DFT results

formula  space group  case  functional  remark  result
corundum (aluminum oxide)  -  Zn dopant on an Al site next to a H interstitial, charge -1, spin 1/2, about C3 symmetry, nucleus: O with 3 Al at 1.81 to 1.91 Å and 1 Zn at 1.99 Å, 2.11 Å from the atom with the most spin, mean of 3 alike  PBEsol on HSE06 geometries  this charge is never the stable one  ¹⁷O A_iso -40.3 MHz; electron–nuclear dipolar coupling constant T for ¹⁷O (A∥ = A_iso + 2T) -10.7 MHz; ¹⁷O quadrupole coupling constant 1.92 MHz; net unpaired spin inside the atomic Voronoi polyhedron 0.061 electrons
ferroelectric orthorhombic hafnia  -  Ti dopant on a Hf site, charge +2, spin 1, about C1 symmetry, nucleus: O with 2 Hf at 2.17 to 2.28 Å, 1 Ti at 2.25 Å and 1 O at 2.49 Å, with the most spin  DD-PBE0 on HSE06 geometries  a lower, rearranged state exists; the electron may be partly the host's own  ¹⁷O A_iso -22.6 MHz; electron–nuclear dipolar coupling constant T for ¹⁷O (A∥ = A_iso + 2T) -62.0 MHz; ¹⁷O quadrupole coupling constant -13.7 MHz; net unpaired spin inside the atomic Voronoi polyhedron 0.832 electrons
monoclinic zirconium dioxide  P2_1/c  Ga dopant on a Zr site, charge +2, spin 3/2, about C1 symmetry, nucleus: O with 3 Zr at 2.09 to 2.17 Å and 1 O at 2.30 Å, 5.15 Å from the atom with the most spin  HSE06 hybrid DFT  a lower, rearranged state exists  ¹⁷O A_iso -16.3 MHz; electron–nuclear dipolar coupling constant T for ¹⁷O (A∥ = A_iso + 2T) -16.3 MHz; ¹⁷O quadrupole coupling constant -4.47 MHz; quadrupolar asymmetry parameter ηQ 0.26; net unpaired spin inside the atomic Voronoi polyhedron 0.299 electrons; s-orbital spin population in the atom's PAW sphere 0.008 electrons
magnesia (MgO)  -  Sc dopant on a Mg site next to a Ti dopant on a Mg site, charge 0, spin 3/2, about C2v symmetry, nucleus: O with 5 Mg at 2.03 to 2.11 Å and 1 Ti at 2.21 Å, 2.21 Å from the atom with the most spin, mean of 2 alike  DD-PBE0 on HSE06 geometries  -  ¹⁷O A_iso 0.26 MHz; electron–nuclear dipolar coupling constant T for ¹⁷O (A∥ = A_iso + 2T) 1.16 MHz; ¹⁷O quadrupole coupling constant -0.23 MHz; net unpaired spin inside the atomic Voronoi polyhedron 0.061 electrons
rutile titania  -  Os dopant on a Ti site, charge +3, spin 1/2, about D2h symmetry, nucleus: O with 1 Os at 1.84 Å and 2 Ti at 2.14 to 2.15 Å, 1.84 Å from the atom with the most spin, mean of 2 alike  DD-PBE0 on HSE06 geometries  -  ¹⁷O A_iso 1.03 MHz; electron–nuclear dipolar coupling constant T for ¹⁷O (A∥ = A_iso + 2T) 1.83 MHz; ¹⁷O quadrupole coupling constant -1.82 MHz; net unpaired spin inside the atomic Voronoi polyhedron -0.016 electrons
zinc(II) oxide (ZnO)  -  Cu dopant on a Zn site next to a Li interstitial, charge +1, spin 1/2, about C1 symmetry, nucleus: O with 4 Zn at 1.96 to 1.98 Å, 4.87 Å from the atom with the most spin  r2SCAN on HSE06 geometries  in a test radical the isotropic part was over 25% off the all-electron value  ¹⁷O A_iso -2.01 MHz; electron–nuclear dipolar coupling constant T for ¹⁷O (A∥ = A_iso + 2T) -1.34 MHz
HZO (HfZrO4)  Pc  Sr dopant on a Hf site next to a Ta dopant on a Hf site, polar orthorhombic phase, Hf and Zr in alternate (001) planes, charge -2, spin 1/2, about C1 symmetry, nucleus: O with 1 Ta at 2.13 Å, 2 Zr at 2.17 to 2.20 Å and 1 Hf at 2.24 Å, 2.13 Å from the atom with the most spin  r2SCAN on HSE06 geometries  in a test radical the isotropic part was over 25% off the all-electron value  ¹⁷O A_iso -3.07 MHz; electron–nuclear dipolar coupling constant T for ¹⁷O (A∥ = A_iso + 2T) -3.63 MHz
low quartz (silicon dioxide)  -  Os dopant on a Si site, charge +2, spin 1, about C2 symmetry, nucleus: O with 1 Si at 1.72 Å and 1 Os at 1.77 Å, 1.77 Å from the atom with the most spin, mean of 2 alike  DD-PBE0 on HSE06 geometries  the ground state is unsure  ¹⁷O A_iso -13.0 MHz; electron–nuclear dipolar coupling constant T for ¹⁷O (A∥ = A_iso + 2T) 9.47 MHz; ¹⁷O quadrupole coupling constant -6.26 MHz; net unpaired spin inside the atomic Voronoi polyhedron 0.175 electrons
cubic Y2O3  Ia-3  N on O's site next to a vacancy of Y, charge +1, spin 1/2, on the Y site with 6 O at a mean 2.28 Å, about C1 symmetry, nucleus: O with 4 Y at 2.27 to 2.33 Å, 3.84 Å from the atom with the most spin, mean of 2 alike  DD-PBE0 on HSE06 geometries  -  ¹⁷O A_iso -1.72 MHz; electron–nuclear dipolar coupling constant T for ¹⁷O (A∥ = A_iso + 2T) -1.04 MHz; ¹⁷O quadrupole coupling constant -0.83 MHz; net unpaired spin inside the atomic Voronoi polyhedron 0.006 electrons
rutile germania  -  Mo dopant on a Ge site, charge +1, spin 1/2, about D2h symmetry, nucleus: O with 3 Ge at 1.88 to 1.92 Å, 3.45 Å from the atom with the most spin, mean of 4 alike  DD-PBE0 on HSE06 geometries  -  ¹⁷O A_iso -4.40 MHz; electron–nuclear dipolar coupling constant T for ¹⁷O (A∥ = A_iso + 2T) -0.97 MHz; ¹⁷O quadrupole coupling constant 8.12 MHz; net unpaired spin inside the atomic Voronoi polyhedron 0.005 electrons
hafnon (hafnium orthosilicate)  -  Si on the Hf site next to a vacancy on the O sublattice, charge -1, spin 1/2, about C1 symmetry, nucleus: O with 1 Si at 1.61 Å and 1 Hf at 2.16 Å, 2.38 Å from the atom with the most spin  DD-PBE0 on HSE06 geometries  -  ¹⁷O A_iso -90.7 MHz; electron–nuclear dipolar coupling constant T for ¹⁷O (A∥ = A_iso + 2T) -8.22 MHz; ¹⁷O quadrupole coupling constant 2.85 MHz; net unpaired spin inside the atomic Voronoi polyhedron 0.066 electrons
hexagonal lanthana  P-3m1  Bi dopant on a La site, charge +1, spin 1/2, about C3v symmetry, nucleus: O with 5 La at 2.53 to 2.77 Å, 3.15 Å from the atom with the most spin, mean of 3 alike  HSE06 hybrid DFT  this charge is never the stable one  ¹⁷O A_iso -8.98 MHz; electron–nuclear dipolar coupling constant T for ¹⁷O (A∥ = A_iso + 2T) -9.28 MHz; ¹⁷O quadrupole coupling constant -1.04 MHz; quadrupolar asymmetry parameter ηQ 0.66; net unpaired spin inside the atomic Voronoi polyhedron 0.057 electrons; s-orbital spin population in the atom's PAW sphere 0.001 electrons
monoclinic gallium(III) oxide  -  Ca dopant on a Ga site next to a Fe dopant on a Ga site, charge -1, spin 5/2, on the Ga site with 6 O at a mean 2.00 Å and the Ga site with 6 O at a mean 2.00 Å, about C1 symmetry, nucleus: O with 1 Ga at 1.80 Å, 1 Fe at 1.88 Å and 1 Ca at 2.21 Å, 1.88 Å from the atom with the most spin  HSE06 hybrid DFT  -  ¹⁷O A_iso -15.5 MHz; electron–nuclear dipolar coupling constant T for ¹⁷O (A∥ = A_iso + 2T) -1.95 MHz; ¹⁷O quadrupole coupling constant -4.42 MHz; quadrupolar asymmetry parameter ηQ 0.27; net unpaired spin inside the atomic Voronoi polyhedron 0.189 electrons; s-orbital spin population in the atom's PAW sphere 0.010 electrons